Computed values

Task: estimate the DFT (r2SCAN) result for IrPtP (#14).
Answer: computed band gap with SOC 0.00 eV